MEAM (force field) predicts that PdNi3 (P21/m) (remark: without LO-TO splitting) has a highest optical phonon frequency at Γ of 282 1/cm. DFT (LDA) predicts that PbCdSSe (R3m) (remark: without LO-TO splitting) has a highest optical phonon frequency at Γ of 205 1/cm. PET-MAD-S 1.6 (machine-learned potential) predicts that TaNbAsP (Imm2) (remark: without LO-TO splitting) has a highest optical phonon frequency at Γ of 357 1/cm. MACE-MPA-0 (machine-learned potential) gives Ti2CoAuGe2 (Pmn21) (remark: without LO-TO splitting) a highest optical phonon frequency at Γ of 268 1/cm. DFT-PBEsol predicts that Hf₂CoCuGe₂ (R3m) (remark: without LO-TO splitting) has a highest optical phonon frequency at Γ of 266 1/cm. DFT-PBE predicts that CdInAlO₄ (R3m) (remark: without LO-TO splitting) has a highest optical phonon frequency at Γ of 649 1/cm. DFT-PBEsol gives Mn₂IrCoGe₂ (P6̄m2) (remark: without LO-TO splitting) a highest optical phonon frequency at Γ of 284 1/cm. PET-OMAD-S (machine-learned potential) predicts that SnSi₅ (P3m1) (remark: without LO-TO splitting) has a highest optical phonon frequency at Γ of 474 1/cm. PBE+D3 gives BiSbSeTe₂ (R3m) (remark: without LO-TO splitting) a highest optical phonon frequency at Γ of 170 1/cm. PET-OMat-S (machine-learned potential) predicts that ZrPtGe₂ (Pmn2₁) (remark: without LO-TO splitting) has a highest optical phonon frequency at Γ of 227 1/cm. PET-MAD-S 1.6+D3(BJ) (machine-learned potential) predicts that Sb₂SSeTe (R3m) (remark: without LO-TO splitting) has a highest optical phonon frequency at Γ of 250 1/cm. DFT-PBEsol predicts that ordered Ba₀.₅Sr₀.₅F₂ (R3̄m) (remark: without LO-TO splitting) has a highest optical phonon frequency at Γ of 311 1/cm. DFT-PBE gives Na₃AsSe₄ (P4̄2₁c) (remark: without LO-TO splitting) a highest optical phonon frequency at Γ of 293 1/cm. DFT-PBE predicts that Li₂TaNbO₆ (R3̄) (remark: without LO-TO splitting) has a highest optical phonon frequency at Γ of 868 1/cm. CHGNet 0.3.0 (machine-learned potential) predicts that TiVO₄ (I4̄m2) (remark: without LO-TO splitting) has a highest optical phonon frequency at Γ of 473 1/cm. DFT-PBEsol gives ThMn2Ge2 (I4/mmm) (remark: without LO-TO splitting) a highest optical phonon frequency at Γ of 290 1/cm. DFT-PBE predicts that CdMnTe₂ (P3̄m1) (remark: not the ground state; without LO-TO splitting) has a highest optical phonon frequency at Γ of 148 1/cm. DFT-PBEsol gives In₂Ga₂AlAs₅ (Imm2) (remark: without LO-TO splitting) a highest optical phonon frequency at Γ of 359 1/cm. MACE-MPA-0 (machine-learned potential) predicts that MnFeNi₂ (I4̄m2) (remark: not the ground state; without LO-TO splitting) has a highest optical phonon frequency at Γ of 242 1/cm. MACE-MPA-0 (machine-learned potential) predicts that ordered Mg₀.₈Zn₀.₂O (Immm) (remark: without LO-TO splitting) has a highest optical phonon frequency at Γ of 564 1/cm. PBE+D3(BJ) gives beta-Sn3N4 (P63/m) (remark: without LO-TO splitting) a highest optical phonon frequency at Γ of 752 1/cm. SevenNet-0 (machine-learned potential) predicts that CrPd₃Co₂O₆ (C2/m) (remark: without LO-TO splitting) has a highest optical phonon frequency at Γ of 586 1/cm. PET-OMat-S (machine-learned potential) predicts that CsKTe₃ (Cmc2₁) (remark: without LO-TO splitting) has a highest optical phonon frequency at Γ of 156 1/cm. PBE+D3(BJ) gives CuSn4 (Ccce) (remark: without LO-TO splitting) a highest optical phonon frequency at Γ of 153 1/cm. PET-OMat-S (machine-learned potential) predicts that Ti₃CoPd₂Ge₃ (Amm2) (remark: without LO-TO splitting) has a highest optical phonon frequency at Γ of 277 1/cm. PET-OMat-S (machine-learned potential) predicts that MnFeNi (I4mm) (remark: not the ground state; without LO-TO splitting) has a highest optical phonon frequency at Γ of 241 1/cm. DFT-PBEsol predicts that Th₂Cu (I4/mcm) (remark: without LO-TO splitting) has a highest optical phonon frequency at Γ of 146 1/cm. SevenNet-0 (machine-learned potential) predicts that NiCu₂Al (F4̄3m) (remark: without LO-TO splitting) has a highest optical phonon frequency at Γ of 273 1/cm. PET-MAD-S 1.6 (machine-learned potential) gives Hg₂Zn₂S₃Se (P3m1) (remark: without LO-TO splitting) a highest optical phonon frequency at Γ of 315 1/cm. PET-OMat-S (machine-learned potential) gives Cr₃Fe₂ (C2/m) (remark: without LO-TO splitting) a highest optical phonon frequency at Γ of 301 1/cm. PET-OMat-S (machine-learned potential) gives WTiO4 (P21/c) (remark: without LO-TO splitting) a highest optical phonon frequency at Γ of 766 1/cm. MACE-MPA-0 (machine-learned potential) predicts that Zn₅S₂Se₂Te (Imm2) (remark: without LO-TO splitting) has a highest optical phonon frequency at Γ of 293 1/cm.